DFT results

crystal  symmetry  system  theory  remark  result
polar orthorhombic HfO₂  Pca2₁, #29  Si_Hf–Zr_Hf center, charge +1, spin 1/2, about C1 symmetry, nucleus: O with 1 Zr at 2.00 Å and 2 Hf at 2.13 to 2.22 Å, 2.84 Å from the atom with the most spin  DFT-HSE06  the electron may be partly the host's own  ¹⁷O Fermi contact term -4.93 MHz; axial component of the ¹⁷O hyperfine tensor, (A∥ − A_iso)/2 -4.30 MHz; eQV_zz/h at the ¹⁷O nucleus 1.68 MHz; EFG asymmetry parameter η 0.48; net unpaired spin inside the atomic Voronoi polyhedron 0.023 electrons; spin-up minus spin-down s occupation in the atom's PAW sphere 0.001 electrons
monoclinic ZrO₂  P2₁/c, #14  F_O–Ti_Zr center, charge -1, spin 1, on the O site with 3 Zr at a mean 2.09 Å, about C1 symmetry, nucleus: O with 3 Zr at 2.12 to 2.18 Å and 1 Ti at 2.27 Å, 2.27 Å from the atom with the most spin  r²SCAN on HSE06 geometries  in a test radical the isotropic part was over 25% off the all-electron value  ¹⁷O Fermi contact term -0.70 MHz; axial component of the ¹⁷O hyperfine tensor, (A∥ − A_iso)/2 1.06 MHz